Computed values

Within r²SCAN, Ir2MgSc8 (C2/m) is found to have a 3d-projected local density of states at the Fermi level per eV per scandium atom of 0.83 and a 5d-projected local density of states at the Fermi level per eV per iridium atom of 0.22.